First-principles data

| Crystal | System | Method | Remark | Mean number of surface anchoring bonds [per molecule] | Bond length ⟨r(O_mol–Mg_surf)⟩ [Å] |
|---|---|---|---|---|---|
| unfunctionalized MgO(100) | ordered monolayer of C6H6O (R-OH → RO* + H*, R = phenyl, H* on a surface anion), 3.25 molecules per square nanometre, with 2 in the computational cell | rev-vdW-DF2 | protons moved, so the layer isn't quite the equation's product | 1 | 2.17 |